DFT results

trigonal Pd2AuSn2 [P3m1] by DFT-r2SCAN -> interband imaginary permittivity ε″ at 0.5 eV 52, interband imaginary permittivity ε″ at 0.75 eV 31, interband imaginary permittivity ε″ at 1 eV 28, interband imaginary permittivity ε″ at 1.25 eV 27, interband imaginary permittivity ε″ at 1.5 eV 32, interband imaginary permittivity ε″ at 2 eV 22
hexagonal ZnGa4Sn [P6/mmm] by DFT-r2SCAN -> 400–700 nm absorption cross section per volume of a sphere in water in the small-particle limit 3.2 μm²/μm³, 700–1350 nm absorption cross section per volume of a sphere in water in the small-particle limit 0.77 μm²/μm³
TiIrO4 [Pc] by r²SCAN shifted to the HSE06 gap -> refractive index n (λ → ∞) 3.68, ε_∞ 13.6, RI at 589 nm 2.23, zero-frequency electronic birefringence Δn(0) 0.620, birefringence (λ = 589 nm) 0.922, photon energy at which the direct absorption coefficient reaches 1 μm⁻¹ 1.13 eV
trigonal K2SnS6O21 [P-3] by DFT-r2SCAN -> V/N 15.2 Å^3/atom